According to PBEsol on HSE06 geometries, a copper dopant on a titanium site in antiferrodistortive strontium titanium oxide (charge -1, spin 1, about C1 symmetry, nucleus: Ti with 6 O at 1.87 to 2.04 Å, 3.85 Å from the atom with the most spin, mean of 3 alike) (remark: hardly checked against measurements for such a metal; some of the distortion may be the host's own) has a ⁴⁷Ti isotropic hyperfine coupling constant of -5.15 MHz and a ⁴⁷Ti anisotropic hyperfine coupling b (A∥ = a + 2b) of -0.88 MHz.
According to LAK + Boltzmann transport with a constant mean free path, Y5Ni2Bi in I4/mcm (r2SCAN structure) (remark: the same calculation in r2SCAN missed its lab check) has an apparent carrier concentration from the magnitude of the mean Hall coefficient at 295 K of 3.91 ×10²² cm⁻³ and a Hall mobility per nm of mean free path at 295 K of 0.529 cm² V⁻¹ s⁻¹.
At the harmonic transition-state theory on RPBE//rev-vdW-DF2 level, the splitting of surface-bound C2H6 into 2 surface-bound CH3 fragments on silicon-terminated NiSi2(111) shows a lg(k_rev/s⁻¹) at 300 °C, site-normalised, unit coverages of -11.9 and a log10 γ at 300 °C, γ = reaction probability per gas-surface collision of -21.2.
According to LAK, a stack of monoclinic ZrO2(010) between TiN(001) electrodes with 5.5 more O per nm² (remark: one small model of the interface) has a Bader charge transfer to the electrode per interface area, in electrons gained of -6.34 per nm².
According to scalar-relativistic CCSD(T), an isolated pair of neutral Kr and Pb atoms (lowest electronic state found, relative to the separate atoms) (remark: not checked against measurements) has a pair interaction energy at an interatomic distance of 0.5 Å of 3504.5 eV, a pair interaction energy at an interatomic distance of 0.6 Å of 1908.3 eV, a pair interaction energy at an interatomic distance of 0.7 Å of 1123.9 eV, a pair interaction energy at an interatomic distance of 0.8 Å of 687.2 eV, a pair interaction energy at an interatomic distance of 0.9 Å of 427.2 eV and a pair interaction energy at an interatomic distance of 1 Å of 271.8 eV.
At the HISS level, a-Al2O3/a-InGa3Zn2O8 interface with a nearby oxygen vacancy (1.9 Å deep in a-Al2O3 from interface 2, bonded to 2 Al, for EF at the valence band edge of a-InGa3Zn2O8 and O2 molecules as the reservoir) (remark: one site in one model; not converged with the cell's size; a lower structure may be missing; not checked against measurements) shows a formation energy of the +2 charge state of -2.98 eV.
According to transition-state theory on HSE06-D3(BJ)//r²SCAN+rVV10, the reaction O-[C3H9Si]* + Hf(NMe2)4 → O-Hf(NMe2)3* + [C3H9Si]NMe2 (Hf(NMe2)4 = tetrakis(dimethylamido)hafnium) at a full inhibitor layer of (dimethylamino)trimethylsilane (bound by SiMe3(NMe2) + H* → SiC3H9* + C2H7N; 3.4 per nm²), less one molecule per cell, on amorphous InGaZnO4 with 6.9 OH per 100 Å² of surface (1.16 nm² surface unit cell, gas-phase pressure of 10 Pa) (remark: not checked against measurements; one patch of a glass that a learned potential made; the slab has a lower form; with estimated vibrations) has a log10 of the net rate per site in s⁻¹ at 150 °C, ignoring competing reactions of -30.4, a log10 of the net rate per site in s⁻¹ at 250 °C, ignoring competing reactions of -25.8 and a log10 of the net rate per site in s⁻¹ at 350 °C, ignoring competing reactions of -22.7.
According to r²SCAN+rVV10, a shorted capacitor of wurtzite Al0.67Sc0.33N (0001) between C-ended TiC(111) electrodes (8 cation planes thick, ordered alloy with zigzag chains of the rarer cation, rock-salt TiC strained to fit the film, single domain, at the interface that the polarization points toward) (remark: not checked against measurements; the electrode is strained by up to 7.1%; an electrode reconstructed; an interface reacted) has an interplanar distance from the film's interfacial cation layer to the nearest electrode plane of 1.97 angstrom, a buckling Δz of the first electrode plane of 0.58 angstrom, an electrode Bader charge (half nearest the interface) of -4.53 e/nm², an average Bader charge per N atom in the film's outermost N layer of -2.18 e and a furthest extent of the film's nitrogen beyond its last cation layer towards the electrode of -0.33 angstrom.
According to scalar-relativistic r²SCAN, an isolated Ti⁰–Kr⁰ atom pair (lowest-energy electronic state found) has an energy separation of the two lowest-lying electronic configurations found at an internuclear distance of 1.1 Å of 0.40 eV, an energy separation of the two lowest-lying electronic configurations found at an internuclear distance of 1.2 Å of 0.49 eV, an energy separation of the two lowest-lying electronic configurations found at an internuclear distance of 1.3 Å of 0.25 eV, an energy separation of the two lowest-lying electronic configurations found at an internuclear distance of 1.4 Å of 0.03 eV, an energy separation of the two lowest-lying electronic configurations found at an internuclear distance of 1.5 Å of 0.03 eV and an energy separation of the two lowest-lying electronic configurations found at an internuclear distance of 1.6 Å of 0.02 eV.
According to HSE06 on r²SCAN geometries, an H atom (neighbours In at 2.13 Å (which has 5 O), In at 2.17 Å (4 O), In at 2.17 Å (5 O); nearest O at 2.55 and 2.56 Å) at interstitial H (charge -1; as H on metal; nearest metals In at 2.1 Å, In at 2.2 Å, In at 2.2 Å, In at 2.9 Å and Zn at 2.9 Å) in amorphous In-Ga-Zn-O (In:Ga:Zn = 5:1:6) (remark: such values missed their lab check, which had only other elements; a learned potential made the glass; usually not the lowest form at this charge) has a ²H C_Q of -0.014 MHz and a quadrupolar asymmetry of 0.25.
At the HSE06 at r²SCAN's lattice level, Sb on Si's site next to interstitial C in diamond cubic Si in Fd-3m (charge +1, Cs symmetry) shows an average C–Si bond length (2 bonds of the defect C, 64-site supercell, single k-point) of 1.748 angstrom.
According to harmonic transition-state theory on optB88-vdW//rev-vdW-DF2, the step with initial state cyclo[C(CH2CH3)(O)CHCHCHCHCH]* and final state CH3CH2C(O)CHCHCHCHCH* on Mo (110) (remark: the same calculation in rev-vdW-DF2 missed its lab check on barriers) has a log10 of the forward rate constant in s⁻¹ at 200 °C of 8.2, a log10 of the forward rate constant in s⁻¹ at 300 °C of 9.1, a log10 of the forward rate constant in s⁻¹ at 400 °C of 9.7 and a log10 of the reverse rate coefficient in s⁻¹ at 300 °C of 4.3.